Computed values

Q: What does PBE give for cubic Sm2RhIn (Fm-3m, #225)?
A: The density is 8.65 g cm⁻³, the formation energy ΔE_cp relative to the most competing phases is 141 meV atom⁻¹ and the Fermi-level density of states is 0.58 per eV per atom.

Q: What does r2SCAN give for tetragonal SrBiI (P4/nmm, #129)?
A: The density is 6.51 g cm⁻³, the formation energy ΔE_cp relative to the most competing phases is -19 meV atom⁻¹, the cohesive energy per atom is 3.13 eV atom⁻¹ and the Fermi-level density of states is 0.24 per eV per atom.

Task: estimate the r2SCAN+rVV10 result for monoclinic SbAsF8 (P21/m, #11).
Answer: density 3.91 g cm⁻³, formation energy ΔE_cp relative to the most competing phases 0 meV atom⁻¹ and cohesive energy per atom 3.69 eV atom⁻¹

Task: estimate the r2SCAN result for orthorhombic LiMgTaO4 (Cmcm, #63).
Answer: density 5.68 g cm⁻³, formation energy ΔE_cp relative to the most competing phases 109 meV atom⁻¹ and cohesive energy per atom 6.06 eV atom⁻¹

Task: estimate the r2SCAN+rVV10 result for monoclinic NaCu2InI6 (C2, #5).
Answer: density 5.18 g cm⁻³, formation energy ΔE_cp relative to the most competing phases 41 meV atom⁻¹ and cohesive energy per atom 2.63 eV atom⁻¹

Q: What does r2SCAN+D4 give for (As2I4)(NH3) (P1)?
A: The density is 4.02 g cm⁻³ and the formation energy ΔE_cp relative to the most competing phases is 80 meV atom⁻¹.

Task: estimate the LDA result for TlSb (Pm-3m).
Answer: density 10.15 g cm⁻³ and Fermi-level density of states 0.57 per eV per atom

Task: estimate the r2SCAN result for orthorhombic K2FeH7 (Imm2, #44) (non-spin-polarized).
Answer: density 1.73 g cm⁻³, cohesive energy per atom 2.32 eV atom⁻¹ and Fermi-level density of states 1.736 per eV per atom